Computed values

gallium-doped ZnSe (F-43m) with a dopant concentration of 6.9×10²⁰ atoms/cm³ (3.12% of the zinc replaced) (neutral dopants in a periodic supercell, undoped r2SCAN lattice parameters, without SOC) was studied in TASK on r2SCAN geometries (remark: not checked against measurements; its carriers are neither clearly free nor bound), where its mean energy of the minority-spin Ga s level in the conduction band (above the valence band edge) equals 3.25 eV, its bottom of the minority-spin Ga s level in the conduction band (above the valence band edge) equals 3.16 eV, its top of the minority-spin Ga s level in the conduction band (above the valence band edge) equals 3.31 eV, its filling of the minority-spin Ga s level in the conduction band equals 0.0 % and its share on Ga of the minority-spin Ga s level in the conduction band equals 38 %.